DFT results

cubic diamond (C), Ga_{C}, charge +1, spin 1, about C3v symmetry, nucleus: C with 4 C at 1.53 to 1.54 Å, 3.73 Å from the atom with the most spin, mean of 6 alike / DFT-HSE06 (remark: probably depends on the cell's size) / smallest-magnitude principal component of the carbon-13 HFC tensor: 0.23 MHz / principal ¹³C hyperfine coupling constant of intermediate magnitude: 0.35 MHz / A(¹³C) principal value (largest in magnitude): 3.14 MHz / core-polarization contribution to the ¹³C isotropic hyperfine coupling constant: -0.91 MHz
3C-CSi in F-43m, vanadium atom occupying a Si lattice site, 3C polytype, charge 0, spin 1/2, about D2d symmetry, nucleus: C with 3 Si at 1.87 to 1.88 Å and 1 V at 1.96 Å, 1.96 Å from the atom with the most spin, mean of 4 alike / DFT-HSE06 / smallest-magnitude principal component of the carbon-13 HFC tensor: -17.5 MHz / principal ¹³C hyperfine coupling constant of intermediate magnitude: -19.2 MHz / A(¹³C) principal value (largest in magnitude): -20.9 MHz / core-polarization contribution to the ¹³C isotropic hyperfine coupling constant: 3.75 MHz